Computed values

Formula & Case & Functional & Kinetic energy of the In along the normal (at 160.41 fs) [eV] & Kinetic energy of the In along the normal (at 194.37 fs) [eV] & Kinetic energy of the In along the normal (at 231.06 fs) [eV] & Kinetic energy of the In along the normal (at 269.48 fs) [eV] \\
\hline
bare In0.5Ga0.5As(110) & recoil ejection of In from the surface, kick 25° from the outward normal at a random open azimuth to the In atom, which has 3 In-As bonds to the surface and lies 0.71 Å below the highest atom, 1.46 nm² cell at 0 K, one trajectory after a recoil of 6.46 eV & r2SCAN molecular dynamics & 1.56 & 1.18 & 0.93 & 0.82 \\